Computed values

Task: estimate the PBE0-D3(BJ)//ωB97X-D3(BJ) result for the gas-phase oxidative addition Rh(Me-amd)(CO) + Si2H6 → Rh(Me-amd)(SiH3)2(CO) (Me-amd: N,N'-dimethylacetamidinate) (remark: the same calculation in ωB97M-V missed its lab check on transition metals' reaction enthalpies; the bond is only partly broken in the product).
Answer: enthalpy of reaction at 298 K -209.4 kJ mol⁻¹